First-principles data

amorphous MoO3 with 4.1 OH per nm² (a model of molybdenum's native oxide), carrying the product of O-H* + Ru(acac)2(CO)2 → O-Ru(acac)(CO)2* + Hacac, reaction Ru(acac)(CO)2* + H2 → RuH(CO)2* + Hacac, A = 1.46 nm² per cell by r²SCAN+rVV10 (remark: one patch of a glass that a learned potential made; the precursor's own reaction is doubtful) -> ZPE contribution to the energy of the transition state measured from the separated reactants 0.06 eV
amorphous SiO2 film surface with an areal OH density of 4.1/nm², GaCl3 adsorbed on a full inhibitor layer of (dimethylamino)trimethylsilane (bound by SiMe3(NMe2) + H* → SiC3H9* + C2H7N; 2.8 per nm²), less one molecule per cell,, A = 1.45 nm² per cell by optB88-vdW//r²SCAN+rVV10 (remark: not checked against measurements; one patch of a glass that a learned potential made; the slab has a lower form) -> adsorption energy for molecular (undissociated) adsorption, negative if favorable -1.05 eV
clean Cu(110) surface, reaction [C6H5N]H* + Hf(NMe2)4 → [C6H5N]Hf(NMe2)3* + HNMe2 (Hf(NMe2)4 = tetrakis(dimethylamido)hafnium) at a full inhibitor layer of aniline (bound by aniline → C6H6N* + ½ H2; 3.7 per nm²), 1.08 nm² periodic slab, gas held at 10 Pa by transition-state theory on r²SCAN+rVV10 (remark: not checked against measurements; a lower path may exist; an unconfirmed saddle; the separated products may be too high; with estimated vibrations) -> base-10 logarithm of the per-site net rate in s⁻¹ at 150 °C, assuming no competing reactions -19.5, base-10 logarithm of the per-site net rate in s⁻¹ at 250 °C, assuming no competing reactions -16.8, base-10 logarithm of the per-site net rate in s⁻¹ at 350 °C, assuming no competing reactions -14.9
amorphous HfO2 with 6.7 OH per nm², reaction MoCl5 → MoCl4* + Cl* at a full inhibitor layer of trimethoxy(propyl)silane (bound by Si(nPr)(OMe)3 + H* → SiC5H13O2* + CH4O; 2.5 per nm²), 1.19 nm² cell, gas at 10 Pa by transition-state theory on rev-vdW-DF2//r²SCAN+rVV10 (remark: not checked against measurements; a product has no bond to the surface, and might desorb; a surface atom is drawn up, over an unknown barrier; from a constrained structure, not a true saddle; one patch of a glass that a learned potential made; with estimated vibrations) -> base-10 logarithm of the per-site net rate in s⁻¹ at 250 °C, assuming no competing reactions -13.3, base-10 logarithm of the per-site net rate in s⁻¹ at 400 °C, assuming no competing reactions -10.8, base-10 logarithm of the per-site net rate in s⁻¹ at 550 °C, assuming no competing reactions -9.2